Simulation summary

Within DFT (r2SCAN), an O atom (bonded to 3 In and 1 Ga; 3.45 Å from the defect) at an O vacancy holding one H (charge -1; as H on metal; the missing O was bonded to 1 In, 1 Ga and 1 Zn; nearest metals In at 1.9 Å, Ga at 2.1 Å, Zn at 2.1 Å, Ga at 2.8 Å and Ga at 3.2 Å) in amorphous InGaZnO4 (remark: not checked against measurements; a learned potential made the glass; it may ionize in a larger cell; metals trap two of the electrons, and in HSE06 such forms are almost never as stable as charge +1; without the cell's charged background, about 0.2 eV higher per unit of positive charge; with the core hole its sign may differ) is found to have a ΔE_B(O 1s, initial state) with respect to the pristine-film O average of -0.17 eV and an initial-state oxygen 1s core-electron binding energy minus that of the same atom without the defect of -0.16 eV.